At the scalar-relativistic r2SCAN level, a two-atom system of uncharged Ta and Hg in free space (lowest state found, classical two-body scattering using the repulsive portion of V(R), COM collision energy) (remark: not checked against measurements) shows an elastic momentum-transfer cross section Qm at 100 eV of 5.66 Å², an elastic momentum-transfer cross section Qm at 300 eV of 3.73 Å², an elastic momentum-transfer cross section Qm at 1000 eV of 2.23 Å² and an elastic momentum-transfer cross section Qm at 3000 eV of 1.31 Å².